At the DFT-r2SCAN level, HfRhTi [P4/nmm, #129] shows a product of resistivity and electron mean free path along the least favourable axis of 21.6 ×10⁻¹⁶ Ω m².